Calculated properties

compound	space group	system	theory	remark	result	experiment
NaLi$_2$CrO$_4$ (1 0 0) surface	I$\bar{4}$2m, no. 121	12.5 Å film	HSE06	-	electron affinity 4.48 eV	-
Hf$_2$Zn$_3$ (0 0 1) surface	Cmcm, no. 63	6.3 Å film	r2SCAN	-	work function 4.36 eV	-
Pt$_{12}$Pd$_3$Ga	P4/mmm, no. 123	neutral Pt vacancy (VPt) (site 2 of 5), 32-atom cell, from the pure elements	PBEsol	-	formation energy 0.76 eV	-
Sc$_2$As	P$\bar{6}$2m, no. 189	neutral C interstitial defect (C$_{i}$), 27-atom cell	PBEsol	-	density of states within about 0.4 eV of the Fermi level 1.006 states/eV per atom	-
Ta$_4$NbW$_{11}$	P$\bar{4}$m2, no. 115	Hf at the W position (HfW) (site 2 of 7), 4.55% Hf	r2SCAN	-	density of states within about 0.4 eV of the Fermi level 0.534 states/eV per atom	-
Ti$_2$Ge	I4/mmm, no. 139	-	r2SCAN+SOC	-	volume 16.2 Å³/atom	-
Mg$_4$ZnGa	-	(110) slab, about 12 Å thick	PBEsol	-	lattice constant a 4.560 Å; lattice constant b 11.28 Å; mean distance to the nearest neighbour 2.845 Å; height between the outermost atoms 9.216 Å	-
SrTa4O11	P6322	Pb substituting for Ta (site 2 of 2), 1 in 8	vdW-DF-C09	doubtful: the moment doesn't fit the electron count, so bands are partly filled on this k-mesh	net spin moment of the cell 0.764 μB; largest spin moment on one atom 0.068 μB	-
GaAlS$_3$ (0 1 0) surface	Pnma, no. 62	5.3 Å film	PBEsol	-	electron affinity 4.16 eV	-
BaPdAg$_2$ (10$\bar{1}$0) surface	R$\bar{3}$m, no. 166	8.0 Å film	r2SCAN	-	theoretical band gap 0.00 eV	-
wurtzite CdO	P63mc	(11-20) surface, 9.1 Å film	r2SCAN	doubtful: it includes the strain energy of another functional's geometry	surface energy 0.96 J/m2	CdO (Fm-3m): mean surface energy = 0.5 J/m² (rough surface enthalpy from heat of dissolution of powder, heat of solution calorimetry)
LaTeSe2O	P4/nmm	(100) slab, film thickness 8.2 Å	PBEsol	-	work function 4.54 eV	-
InSbO$_3$	-	Ge at the In position (GeIn) in a sheet, 1 in 6	HSE06	-	theoretical widest gap near the Fermi level 2.839 eV; theoretical gap between filled and empty levels 0.871 eV; net spin moment of the cell 1 μB; largest spin moment on one atom 0.312 μB	-
V$_2$GaC MAX phase	-	Cr at the vanadium position (Cr$_{V}$), 1 in 16	MACE-MPA-0 (machine-learned potential)	-	substitution energy 0.67 eV	-
PdZn$_3$ (1 0 0) surface	I4/mmm, no. 139	9.4 Å film	optB88-vdW	-	work function 4.46 eV	-
Ti2Ir2SiGe	P-6m2	-	mBEEF	-	formation energy -0.84 eV/atom	-
Pt$_2$CuIn$_4$ (11$\bar{2}$0) surface	R$\bar{3}$m, no. 166	4.3 Å film	HSE06	-	density of states within about 0.2 eV of the Fermi level 0.468 states/eV per atom	-
ordered Rb$_{0.5}$K$_{0.5}$C	Pnma, no. 62	-	PBEsol	-	formation energy 0.32 eV/atom	-
Sn3GeS3Se5	Pm	In substituting for Sn (next to 2 S and 4 Se), 1 in 6	r2SCAN+D3(BJ)	-	lattice constant a 6.378 Å; lattice constant b 3.700 Å; lattice constant c 12.37 Å; mean distance from the doped site to its 6 nearest neighbours 2.686 Å; change in volume per atom 0.011 %	-
OsTlOCl$_4$	C2/m, no. 12	freestanding sheet, 2 layers	HSE06	-	theoretical band gap 0.00 eV	-
NaGaGeO$_4$	I$\bar{4}$, no. 82	Sn at the Ga position (SnGa), 1 in 5	TM	doubtful: it includes the strain energy of another functional's geometry	substitution energy 2.31 eV	-
TaCo$_8$	I4/mmm, no. 139	neutral Co vacancy (VCo) (next to 10 Co and 2 Ta), 27-atom cell, Ta-rich	PBEsol	-	formation energy 1.82 eV	-
LaCuIn3	Fmm2	-	vdW-DF-cx	-	density of states within about 0.4 eV of the Fermi level 0.356 states/eV per atom	-
Fe8Co4SiGe3	P-43m	-	MACE-MPA-0 (machine-learned potential)	-	transverse speed of sound in a polycrystal 3.188 km/s; elastic Debye temperature 469.1 K	-